With r2SCAN+rVV10, we obtain for (0001)-oriented wurtzite Al0.67Sc0.33N between short-circuited titanium-terminated TiN(111) electrodes (8 cation planes thick, ordered alloy with zigzag chains of the rarer cation, rock-salt TiN strained to fit the film, abrupt single-domain model, polarized from bottom to top, with one added N atom in the layer of cation plane 6 from the bottom, one per 55 Å², neutral cell, planes counted from the interface that the polarization points away from) (remark: not checked against measurements; the electrode is strained by up to 5.6%) a local cation–anion polar displacement normal to the interface at cation plane 1 of 0.66 Å, a local cation–anion polar displacement normal to the interface at cation plane 2 of 0.56 Å, a local cation–anion polar displacement normal to the interface at cation plane 3 of 0.56 Å, a local cation–anion polar displacement normal to the interface at cation plane 4 of 0.57 Å, a local cation–anion polar displacement normal to the interface at cation plane 5 of 0.58 Å and a local cation–anion polar displacement normal to the interface at cation plane 6 of 0.52 Å.